DFT results

RPBE//rev-vdW-DF2 predicts that the reaction Ru(tmm)(CO)3* → Ru(CO)3* + tmm* on Ru(10-15) precovered with 11.8 H per nm² (1.69 nm² cell, tmm: trimethylenemethane) (remark: the clean surface's value is doubtful) has an energy of the transition state less that on the clean surface, both relative to the gas of 2.54 eV.
rev-vdW-DF2 gives the reaction NH3* → NH2* + H* on Rh(211) precovered with 1.7 acac per nm² (1.78 nm² cell, acac: acetylacetonate) (remark: this method missed its lab check on clean surfaces' barriers; the clean surface's cell may differ in width) an energy of the transition state less that on the clean surface, both relative to the gas of 0.09 eV.
r²SCAN+rVV10//rev-vdW-DF2 gives the reaction RuF5* → RuF4* + F* on Al-terminated RuAl(100) precovered with 14.9 H per nm² (1.07 nm² cell) (remark: the same calculation in rev-vdW-DF2 missed its lab check on clean surfaces' barriers; the layer rearranges into a higher form than its reference, and a lower one may exist; the clean surface's value is doubtful) an energy of the transition state less that on the clean surface, both relative to the gas of -1.01 eV.
RPBE//rev-vdW-DF2 gives (CH3)3CNH2* → CH3C(CH2)(CH3)NH2* + H* on Mo(110) precovered with 10.7 F/nm² (lateral cell area: 1.12 nm²) (remark: the layer has a lower arrangement that the search missed; the layer rearranges into a higher form than its reference, and a lower one may exist) an energy of the transition state less that on the clean surface, both relative to the gas of 0.37 eV.